formula	space group	system	theory	remark	result
Ir	Fm-3m	[001] step on the (110) surface, obtained from the unreconstructed stepped (320) surface with single-layer steps and 6.8 Å terraces	DFT-PBEsol	the same calculation in r2SCAN+rVV10 missed its lab check	energy to form one repeat length of step edge 319 meV; step line energy 83.2 meV/Å
zinc-blende Si0.5Ge0.5	F-43m	V_Si–B_Ge pair, an ordered alloy, charge +1, C3v symmetry, local vibrational mode: the 3rd highest of 4, in a phonon gap	DFT-r2SCAN	its lab check passed, but had no case like this	¹¹B→¹⁰B isotope shift of the harmonic frequency for the defect's B atom 4.2 cm⁻¹
amorphous indium gallium zinc oxide with an atomic ratio of In:Ga:Zn = 2:3:1	-	O atom (bonded to 3 Ga; 3.72 Å from the defect) at interstitial H (charge +1; as a hydroxyl; nearest metals Ga at 2.4 Å, Ga at 2.6 Å, In at 2.7 Å, Ga at 2.8 Å and Ga at 3.0 Å)	HSE06 on r2SCAN geometries	such values missed their lab check; a learned potential made the glass	nuclear quadrupole coupling constant C_Q of ¹⁷O 5.70 MHz
beta-Ga2O3	C2/m	Be on Ga's site next to a vacancy of O, on the Ga site with 4 O neighbours at a mean 1.84 Å and the O site with 3 Ga neighbours at a mean 1.91 Å, net spin 1 μB at charge 0 and 0 μB at charge -1, in a metastable form at charge -1	DD-r2SCAN	one charge is never the lowest (negative U); such values missed their lab check	relaxation energy in charge state 0, from the equilibrium geometry of charge state -1 2.04 eV; Huang–Rhys factor for lattice relaxation after the charge-state change -1 → 0, evaluated in charge state 0 73; effective vibrational energy ħΩ of the charge 0 state along the 0/-1 configuration coordinate 25 meV; effective vibrational energy ħΩ of the charge -1 state along the 0/-1 configuration coordinate 23 meV
bare (0001)-oriented cobalt surface	-	surface Co atom (bonded to 9 Co, and to C of the adsorbate; 0.2 Å above the adsorbate-free surface's top heavy atom) beside intact adsorbed MgCp2, adsorbed at an areal density of 1.19/nm²	r2SCAN+rVV10	partly dissociated, with a bond stretched by over 18%; at best metastable, as a reacted form is lower	shortest Co–Co bond 2.42 Å; longest Co-Co bond distance 2.55 Å; d(Co–C_ads) 2.37 Å
h-BN	-	N_B, total magnetic moment 0 μB for q = 0 and 1 μB for q = -1	DD-r2SCAN	a lower electronic state was found; the same atoms are lower as another defect; one vibration describes it poorly; from an extrapolated curve; such values missed their lab check	Huang–Rhys factor for lattice relaxation after the charge-state change 0 → -1, evaluated in charge state -1 74
Ga–P bond cleavage in Ga(OH)2(H2O)-PH2 (a cluster model of GaP) by H3PO4 in aqueous solution	-	with 3 extra explicit water molecules and 1 M etchant, route where the new group first attaches to the metal	B3LYP-D4/C-PCM	this method missed its lab check; the metal has fewer neighbors than in many solids, so may react far more easily than its film; the metal may hold too few waters; ωB97M-V's barriers on metals are below measured ones	Gibbs free energy at 25 °C of the upper point relative to the lower point (points taken from the ωB97M-V barrier) 67.5 kJ/mol
Mo	Im-3m	freestanding [100]-oriented nanowire, 1.95 nm in diameter,, 60-atom repeat unit	DFT-r2SCAN	not checked against measurements	excess energy with respect to bulk at 0 K 0.657 eV atom⁻¹; surface excess energy based on nominal area at 0 K 3.27 J m⁻²